Simulation summary

## YNiTl (space group Pmma, #51), (201)-oriented surface, spin-paired calculation
DFT (r2SCAN) results
vacuum work function: 3.54 eV

## strontium dioxide (space group I4/mmm, #139), ion: H, by: interstitial, directions: 3
r2SCAN (on a learned potential's structures, which DFT didn't relax again where its forces were small, with any size correction from that potential's own relaxations) results
remark: here with no correction for the supercell's size
migration energy Em for 3D diffusion of H_i: 0.85 eV